Computed values

pristine (100) surface of TiN, reaction phenol → C6H5O* + H* (by C-H scission, on the surface's metal atoms), surface cell area 1.16 nm² | r2SCAN+rVV10 (remark: this method missed its lab check on barriers) | activation barrier (from the adsorbed state) 1.47 eV | transition-state energy (relative to the separated reactants) 0.35 eV
slab of Si(111) whose top-layer atoms are each capped with one Br, etch step (*Si)3SiBr + HF(g) → (*Si)3SiF + HBr(g) (HF replacing Br), cell area 1.15 nm² | r2SCAN+rVV10 (remark: this method missed its lab check on barriers; a higher saddle may lie on the way) | activation barrier (from the adsorbed state) 1.70 eV | transition-state energy (relative to the separated reactants) 1.49 eV | reverse barrier (from the adsorbed products) 1.94 eV
AlN(10-10) surface terminated by one NH2 per top-layer Al and one H per top-layer N, reaction N-H* + HfCl4 → N-HfCl3* + HCl (first ligand exchange), 0.93 nm² supercell | r2SCAN+rVV10 (remark: this method missed its lab check on barriers; other bonds change too) | activation barrier (from the adsorbed state) 0.85 eV | transition-state energy (relative to the separated reactants) -1.39 eV | reverse barrier (from an intermediate) 0.53 eV | overall barrier (largest rise from any state to a later one, desorption included) 1.79 eV
a-InGaZnO4 surface, no adsorbates, etch step *Zn + *OH + HF(g) → *Zn-F + H2O(g) (HF turning OH into H2O, with its F going to Zn; once the site has reacted with 1 HF), 1.16 nm² supercell | rev-vdW-DF2//r2SCAN+rVV10 (remark: not checked against measurements; a barrierless path may exist; one patch of a glass that a learned potential made; the saddle may be that of another motion) | activation barrier (from an intermediate) 0.28 eV | transition-state energy (relative to the separated reactants) 0.06 eV
α-cristobalite SiO2(101) with 4.9 F per nm², etch step (*O)2SiF2 + HF(g) + HF(g) → (*O)SiF3 + *OH + HF(g) (HF breaking the Si-O back bond, with a second HF as the proton's relay; once the site has reacted with 1 HF), 1.63 nm² cell | RPBE//r2SCAN+rVV10 (remark: r2SCAN+rVV10 missed its lab check on barriers) | activation barrier (from the adsorbed state) 1.33 eV | transition-state energy (relative to the separated reactants) 1.20 eV | reverse barrier (from the adsorbed products) 1.07 eV
clean W(110), reaction B2H6 → H* + B2H5* (dissociative adsorption), 1.13 nm² supercell | RPBE//r2SCAN+rVV10 (remark: r2SCAN+rVV10 missed its lab check on barriers; a higher saddle may lie on the way; a lower path may exist; other bonds change too; the saddle covers only a later part of the step) | activation barrier (from the start of the path) 0.04 eV | transition-state energy (relative to the separated reactants) -0.67 eV | reverse barrier 0.68 eV
otherwise clean Si(001)-2×1, with its top layer of Ge, reaction SiHCl* → SiCl* + H* (decomposition of an adsorbed fragment; the group's H moves to a surface Ge atom that is bonded to its site) bridging neighbouring atoms of two dimers in one row (Ge and Ge), 2.36 nm² cell | RPBE//r2SCAN+rVV10 (remark: r2SCAN+rVV10 missed its lab check on barriers; a state with two lone dangling bonds may have a lower, spin-polarized form) | activation barrier (from the start of the path) 0.85 eV | reverse barrier 0.75 eV
clean Ru(0001), reaction WCl5 → WCl4* + Cl* (dissociative adsorption), 1.01 nm² supercell | rev-vdW-DF2//r2SCAN+rVV10 (remark: r2SCAN+rVV10 missed its lab check on barriers) | activation barrier (from the adsorbed state) 0.17 eV | transition-state energy (relative to the separated reactants) -4.55 eV
a-HfF4, ligand transfer F* + Si(CH3)4 → CH3* + SiF(CH3)3, which hands CH3 to a top Hf atom (originally bonded to 6 F), 1.39 nm² supercell | HSE06-D3(BJ)//r2SCAN+rVV10 (remark: r2SCAN+rVV10 missed its lab check on barriers; one site of one small amorphous model; the barrier may be largely the molecule's release from another site) | activation barrier (from the adsorbed state) 1.39 eV | transition-state energy (relative to the separated reactants) 0.85 eV | reverse barrier (from the adsorbed products) 1.15 eV | overall barrier (largest rise from any state to a later one, desorption included) 1.39 eV
clean Ir(111), reaction H2 → H* + H* (dissociative adsorption), 1.02 nm² supercell | r2SCAN+rVV10 (remark: this method missed its lab check on barriers; no saddle was found) | activation barrier (from the start of the path) 0.00 eV
model native oxide of Mo: a-MoO3, 4.1 OH nm⁻², reaction Ru(dmbd)(CO)3 → C9H9O3Ru* + H* (by C-H scission; Ru(dmbd)(CO)3 = tricarbonyl(2,3-dimethylbutadiene)ruthenium), surface cell area 1.46 nm² | optB88-vdW//r2SCAN+rVV10 (remark: r2SCAN+rVV10 missed its lab check on barriers; an electron probably moves on adsorption; from a constrained structure, not a true saddle; one patch of a glass that a learned potential made) | activation barrier (from the adsorbed state) 1.38 eV
Si3N4(0001) (β phase, bare surface), etch step HBr(g) → Br (on 1 Si) + H (on 1 N) (HBr splitting its H-Br bond, starting over Si and N), 1.50 nm² supercell | r2SCAN+rVV10 (remark: not checked against measurements; no saddle was found; the barrier from the intact adsorbed state is unknown; the surface is metastable, as it has a lower form) | activation barrier (from the start of the path) 0.00 eV
clean Mo(110), reaction MoOF4 → MoOF4* (between the inhibitors) at a full inhibitor layer of butanethiol (bound by BuSH → C4H9S* + ½ H2; 5.9 per nm²), less one molecule per cell,, surface cell area 1.54 nm² | optB88-vdW//r2SCAN+rVV10 (remark: not checked against measurements; the adsorbed precursor is ionized, so this holds only at about one per cell; the inhibitors move aside, over an unknown barrier; the top may be a constrained point on the way into the layer) | activation barrier (from the adsorbed state) 0.21 eV
OH-covered Cu2O(100) (5.6 bridging OH per nm²), a model for native Cu oxide, reaction O-H* + Mo(NtBu)2(NMe2)2 → O-Mo(NtBu)2(NMe2)* + HNMe2 (Mo(NtBu)2(NMe2)2 = bis(tert-butylimido)bis(dimethylamido)molybdenum), surface cell area 1.43 nm² | HSE06-D3(BJ)//r2SCAN+rVV10 (remark: r2SCAN+rVV10 missed its lab check on barriers) | activation barrier (from the adsorbed state) 0.40 eV | transition-state energy (relative to the separated reactants) -1.06 eV
amorphous carbon-doped silicon oxide (SiCOH) with a methyl/Si molar ratio of two thirds (represented by Si27C18O45H54), reaction Si-CH3 + CH3OH → Si-OCH3 + CH4 of one molecule with one Si-CH3 bond, for the bond with the lowest-energy transition state found | r2SCAN+rVV10 (remark: barely checked against measurements; the glass is a bond-switching model; probably about 0.2 eV too low, to judge by coupled cluster on molecules) | activation barrier (from the molecule's lowest state beside the bond) 2.00 eV
OH-terminated amorphous Al2O3 (7.2 OH nm⁻²), reaction C5H7O2* + H* → Hacac at a full inhibitor layer of acetylacetone (enol) (bound by Hacac + OH* → C5H7O2* + H2O; 3.6 per nm²), surface cell area 1.11 nm² | HSE06-D3(BJ)//r2SCAN+rVV10 (remark: r2SCAN+rVV10 missed its lab check on layers' densities and losses; one patch of a glass that a learned potential made; the slab has a lower form) | activation barrier 1.09 eV | reaction energy (to the adsorbed products) 0.44 eV | reaction energy (to the separated products) 0.94 eV | desorption energy of the gaseous product 0.50 eV
GaN (0001) face covered with adsorbed hydrogen, reaction Mg(C5H5)2(g) + H* → MgC5H5* + C5H6(g) (exchange with a surface group; the molecule's C atom bonds to the surface group's H atom, and the rest of the molecule stays on the surface) at a surface Ga atom, H coverage of 3/4 monolayer, surface supercell of 1.05 nm² | RPBE//r2SCAN+rVV10 (remark: not checked against measurements; crowded by its periodic images; other bonds change too) | activation barrier (from the adsorbed state) 1.36 eV | transition-state energy (relative to the separated reactants) 1.81 eV | reverse barrier (from the adsorbed state) 0.32 eV
hydroxylated β-Ga2O3(010), with 5.8 terminal OH and 5.8 bridging OH per nm², reaction O-H* + ZrCl4 → O-ZrCl3* + HCl (first ligand exchange), 1.37 nm² cell | ωB97M-V//r2SCAN+rVV10 (remark: r2SCAN+rVV10 missed its lab check on barriers; other bonds change too) | activation barrier (from the adsorbed state) 0.96 eV | transition-state energy (relative to the separated reactants) -1.61 eV | reverse barrier (from the adsorbed products) 0.40 eV | overall barrier (largest rise from any state to a later one, desorption included) 0.96 eV
amorphous WO3 with 4.1 OH per nm² (a model of tungsten's native oxide), carrying the product of O-H* + MoO2Cl2 → O-MoO2Cl* + HCl, reaction MoO2Cl* + H2 → (MoO2Cl·H2)* (with its H-H bond parted), surface cell area 1.46 nm² | r2SCAN+rVV10 (remark: not checked against measurements; a spin crossing wasn't calculated; one patch of a glass that a learned potential made; the path was followed in a higher electronic state; the precursor's own reaction is doubtful) | activation barrier (from the adsorbed state) 1.74 eV | transition-state energy (relative to the separated reactants) 1.71 eV
OH-terminated amorphous TiO2 (4.1 OH nm⁻²), reaction Hf(OtBu)4 → Hf(OtBu)3* + OtBu* (Hf(OtBu)4 = tetrakis(tert-butoxo)hafnium), surface cell area 1.46 nm² | HSE06-D3(BJ)//r2SCAN+rVV10 (remark: r2SCAN+rVV10 missed its lab check on barriers; crowded by its periodic images; one patch of a glass that a learned potential made) | activation barrier (from the adsorbed state) 0.37 eV | transition-state energy (relative to the separated reactants) -2.30 eV
amorphous Si2N2O surface terminated with 1.7 NH2, 3.4 OH and 3.4 NH groups per nm², reaction Ru(tmm)(CO)3 → Ru(tmm)(CO)2* + CO (Ru(tmm)(CO)3 = tricarbonyl(trimethylenemethane)ruthenium), surface cell area 1.18 nm² | r2SCAN+rVV10 (remark: this method missed its lab check on barriers; its edge-sharing tetrahedra may be unusually reactive; one patch of a glass that a learned potential made; the slab has a lower form) | activation barrier (from the adsorbed state) 1.69 eV | transition-state energy (relative to the separated reactants) 0.96 eV
hydroxylated monoclinic ZrO2(-111), with 4.5 bridging OH per nm², reaction O-H* + RuCp2 → O-Ru(C5H5)* + CpH (RuCp2 = bis(cyclopentadienyl)ruthenium), 1.33 nm² cell | optB88-vdW//r2SCAN+rVV10 (remark: r2SCAN+rVV10 missed its lab check on barriers) | activation barrier (from the adsorbed state) 1.84 eV | transition-state energy (relative to the separated reactants) 0.93 eV
hydroxylated wurtzite ZnO(0001) with 5.6 bridging OH/nm², reaction O-InMe2* + H2O → O-InMe(OH)* + CH4 (co-reactant's ligand exchange; following O-H* + InMe3 → O-InMe2* + CH4; the grafted In is bonded to one O and one OH of the surface), 1.08 nm² supercell | RPBE//r2SCAN+rVV10 (remark: r2SCAN+rVV10 missed its lab check on barriers; the polar slab has an unscreened field) | activation barrier (from the adsorbed state) 1.03 eV | transition-state energy (relative to the separated reactants) 0.40 eV | reverse barrier (from the adsorbed products) 1.33 eV
bare Ge(100) slab with p(2×2) buckled dimer rows, etch step (*Ge)2(*GeBr)GeBr → (*Ge)2GeBr2 + *Ge (Br moving from its neighbour; once the site has reacted with 1 Br2), 1.28 nm² supercell | HSE06-D3(BJ)//r2SCAN+rVV10 (remark: r2SCAN+rVV10 missed its lab check on barriers; other bonds change too; the saddle covers only part of the step; the saddle may be that of another motion) | activation barrier 0.96 eV